Calculated properties

Task: estimate the DFT-r2SCAN result for Hf at the Ta position in TaNb<sub>2</sub>VN<sub>4</sub> (space group Pmm2) (site fraction 1/4).
Answer: a-axis length 2.920 angstrom, lattice parameter b 5.650 angstrom, lattice constant c 5.032 angstrom, mean dopant–neighbour distance over the 6 closest atoms 2.210 angstrom and volume change per atom 0.553 %

Q: What does DFT-PBEsol give for NbNiPt (space group Pmmn)?
A: The a-axis length is 3.799 angstrom, the lattice parameter b is 8.200 angstrom, the lattice constant c is 5.460 angstrom, the density is 13.54 g/cm3, the ⟨d<sub>NN</sub>⟩ is 2.630 angstrom and the average distance between Nb and its 12 nearest neighbours is 2.719 angstrom.

Q: What does r2SCAN+D3(BJ) give for Br at the Se position (site 4 of 4) in ordered PtS<sub>0.2</sub>Se<sub>0.8</sub>Te (space group P3m1) (site fraction 1/12)?
A: The a-axis length is 3.880 angstrom, the lattice constant c is 26.01 angstrom, the mean dopant–neighbour distance over the 3 closest atoms is 2.771 angstrom and the volume change per atom is 1.274 %.

Task: estimate the DFT-r2SCAN result for Y2AgSn (space group P4/mmm).
Answer: a-axis length 5.036 angstrom and lattice constant c 3.991 angstrom

Q: What does r2SCAN+D3(BJ) give for Cl at the S position (site 1 of 7) in ordered NbMoS<sub>3.5</sub>Se<sub>0.5</sub> (space group P3m1) (site fraction 1/21)?
A: The a-axis length is 3.261 angstrom, the lattice constant c is 24.67 angstrom, the mean dopant–neighbour distance over the 3 closest atoms is 2.530 angstrom and the volume change per atom is 0.051 %.

Task: estimate the r2SCAN+rVV10 result for Se at the Br position (site 1 of 2) in Tl<sub>2</sub>ReBr<sub>6</sub> (space group C2/m) (site fraction 1/24) (remark: not the ground state).
Answer: a-axis length 12.41 angstrom, lattice parameter b 7.212 angstrom, lattice constant c 6.055 angstrom, average nearest-neighbor distance at the doped site 2.295 angstrom and volume change per atom -0.930 %

Task: estimate the DFT-r2SCAN result for Pb at the In position (5-fold site) in Ba<sub>2</sub>Au<sub>4</sub>In<sub>3</sub>Sb (space group C222) (site fraction 1/9).
Answer: a-axis length 6.963 angstrom, lattice parameter b 6.967 angstrom, lattice constant c 11.04 angstrom, mean dopant–neighbour distance over the 5 closest atoms 2.871 angstrom and volume change per atom 0.518 %

Q: What does DFT-r2SCAN give for Hf<sub>3</sub>Ni<sub>4</sub>Si<sub>4</sub> (space group Immm)?
A: The a-axis length is 3.826 angstrom, the lattice parameter b is 6.330 angstrom and the lattice constant c is 12.57 angstrom.